DFT results

Calculations on AlBPSb (P3m1, trigonal) (uniaxial [0001] strain of +2.4%) with DFT-PBEsol yield a lattice constant a of 3.737 Å, a lattice constant c of 6.486 Å, a density of 4.034 g/cm³, a mean distance to the nearest neighbour of 2.167 Å, a shortest distance from B to its first shell of neighbours of 2.007 Å and a longest distance from B to its first shell of neighbours of 2.007 Å.
With DFT-PBEsol, we obtain for antifluorite sodium selenide (Fm-3m, cubic) (biaxially strained by -0.5% in the (111) plane) a lattice constant a of 6.756 Å, a density of 2.691 g/cm³, a mean distance to the nearest neighbour of 2.922 Å, a shortest distance from Na to its first shell of neighbours of 2.922 Å, a longest distance from Na to its first shell of neighbours of 2.936 Å and a strain normal to the (111) plane of 0.338 %. When unstrained Na2Se (C1, Fm-3m) is measured, the density is 2.625 g/cm³. When unstrained Na2Se (fluorite, Fm-3m) is measured, a = 6.81 Å (X-ray diffraction).